formula  symmetry  system  method  remark  result
Ba$_2$Au$_5$Ag$_5$  Pmmm, orthorhombic  Cs replacing Ba (next to 12 Ag and 6 Au), dopant: Cs, 25%  HSE  -  average DOS within approximately ±0.4 eV of the Fermi level 0.320 states/eV per atom
W$_2$Pd$_3$Pt$_3$  C222, orthorhombic  -  r²SCAN  -  average DOS within approximately ±0.4 eV of the Fermi level 0.566 states/eV per atom; mixing enthalpy with respect to I4/mmm WPd$_3$ and I4/mmm WPt$_3$ -26.82 meV/atom
strontium gold nitride Sr2AuN  R3m  -  PET-OMat-S (machine-learned potential)  -  C$_{44}$ 23.95 GPa; ν$_H$ 0.270; aggregate compressional wave velocity V$_P$ 3.369 km s⁻¹; speed of sound (shear waves, polycrystal) 1.893 km s⁻¹; θ$_D$ from the mean sound velocity 215.0 K
Pb$_7$S$_5$Se$_2$  P$\bar{1}$, triclinic  (100) surface plane, 8.2 Å thin film  WC  -  ionization energy 4.7 eV
VW$_2$CN$_2$  P3m1, trigonal  neutral O at an interstitial site, 24-atom supercell  r²SCAN  -  displacement d$_{max}$ of the most displaced host atom 0.682 angstrom
HfZr3S8  -  sheet  GGA-PBEsol  -  conduction band minimum below the vacuum level 5.4 eV
SrHg2InSb  C2/m  -  LDA  doubtful: it includes the strain energy of another functional's geometry  heat of formation -0.4 eV/atom
L12 Pt3Ag  Pm-3m  Sc substituting for Ag, 1 in 8  r²SCAN  -  unit-cell parameter a 3.971 angstrom; mean dopant–neighbour distance over the 12 closest atoms 2.793 angstrom; change in cell volume per atom 0.242 %
tetragonal monostrontium ruthenate  I4/mcm, tetragonal  Pd replacing Ru, site fraction 1/8  r²SCAN  doubtful  energy of substitution 2.0 eV
Hf$_3$TaSe$_8$  P$\bar{3}$m1, trigonal  neutral O at an interstitial site, 36-atom supercell  rVV10  -  average DOS within approximately ±0.4 eV of the Fermi level 0.248 states/eV per atom
Zr$_2$ZnAl  Amm2, orthorhombic  -  MACE-MPA-0 (machine-learned potential)  without LO-TO splitting  ω$_{max}$(Γ) 288 1/cm
YZn$_2$Al$_2$  Fmmm, orthorhombic  -  GGA-PBEsol  -  average DOS within approximately ±0.4 eV of the Fermi level 0.275 states/eV per atom
TaFeTe$_2$  P3m1, trigonal  two-dimensional structure, 3L  TASK  doubtful  workfunction 3.8 eV
Ru$_3$Ir$_2$NiAl$_2$  P4/mmm, tetragonal  (110) surface plane, 3.9 Å thin film  GGA-PBEsol  -  γ$_{surf}$ 2.8 J m⁻²
Ca2Rh2Sb  C2/c  -  PET-OMat-S (machine-learned potential)  without LO-TO splitting  ω$_{max}$(Γ) 211 1/cm
K2HOBr  P21/m  (010) surface, 6.3 Å film  HSE  -  calculated minimum direct energy gap 4.310 eV
MgCuP  F$\bar{4}$3m, cubic  (110) surface plane, 6.1 Å thin film  GGA-PBEsol  -  workfunction 3.8 eV
In$_4$GaAs$_4$Sb  Cm, monoclinic  (010) surface plane, 6.5 Å thin film  HISS  -  calculated E$_{gap}$ 1.1 eV
InSnTe  -  Ga replacing Sn in a sheet, site fraction 1/8  GGA-PBEsol  doubtful: the moment doesn't fit the electron count, so bands are partly filled on this k-mesh  net magnetic moment of the simulation cell (spin only) 0.556 μ_B; highest spin magnetic moment among all atomic sites 0.050 μ_B
Sr$_2$Ag$_2$Ga  C2/c, monoclinic  (100) surface plane, 5.0 Å thin film  r²SCAN  -  average DOS within approximately ±0.2 eV of the Fermi level 0.694 states/eV per atom
YAgCu  I4mm, tetragonal  Sc replacing Y, site fraction 1/9  GGA-PBEsol  -  average DOS within approximately ±0.4 eV of the Fermi level 0.411 states/eV per atom
Y2Ti2O5S2  I4/mmm  -  HSE  -  cell volume per atom 15 Å³/atom
Ba2Mg3AlGe4  P-4m2  -  PBEsol+D3(BJ)  -  heat of formation -0.5 eV/atom
YCo$_2$Ge$_2$  P4/nmm, tetragonal  (100) surface plane, 8.0 Å thin film  GGA-PBEsol  -  average DOS within approximately ±0.2 eV of the Fermi level 0.725 states/eV per atom
CoAl$_3$  P6$_3$/mmc, hexagonal  (0001) surface plane, 15.0 Å thin film  HSE  -  workfunction 3.5 eV
Zr$_3$Ta$_2$C$_5$  C2/m, monoclinic  W replacing Ta, site fraction 1/6  r²SCAN  -  average DOS within approximately ±0.4 eV of the Fermi level 0.264 states/eV per atom
CaRhSi  P4/nmm, tetragonal  (100) surface plane, 8.2 Å thin film  mBEEF  doubtful: it includes the strain energy of another functional's geometry  γ$_{surf}$ 1.2 J m⁻²
HfTiVSe$_6$  -  neutral Se vacancy (next to 2 Ti and 1 V) in a sheet, 27-atom supercell  GGA-PBEsol  -  average DOS within approximately ±0.4 eV of the Fermi level 0.506 states/eV per atom; spin polarization near E$_F$ 44.51 %; net magnetic moment of the simulation cell (spin only) 4.725 μ_B; highest spin magnetic moment among all atomic sites 1.239 μ_B
CaCuF$_5$  P$\bar{1}$, triclinic  -  PBEsol+DMFT  not the ground state  maximum dynamically screened moment of a d shell in the paramagnetic state 1.806 μ_B; largest unscreened (instantaneous) d-shell local moment 1.851 μ_B
discandium trisulfide  P$\bar{3}$m1, trigonal  two-dimensional structure, 2L  HSE06+D3  -  ionization energy 7.6 eV
ZnHgGe$_2$P$_2$As$_2$  P1, triclinic  -  HSE  -  heat of formation -0.1 eV/atom
V$_2$WSi$_2$  P4/mbm, tetragonal  As replacing Si, site fraction 1/12  GGA-PBEsol  -  average DOS within approximately ±0.4 eV of the Fermi level 0.807 states/eV per atom